Task: estimate the HSE result for conduction electrons in Ba2SmNbO6 in Fm-3m.
Answer: Seebeck coefficient at 600 K (doping 1e+18 per cm³) -726 μV/K, Seebeck coefficient at 600 K (doping 1e+19 per cm³) -528 μV/K, Seebeck coefficient at 600 K (doping 1e+20 per cm³) -330 μV/K and Seebeck coefficient at 600 K (doping 1e+21 per cm³) -136 μV/K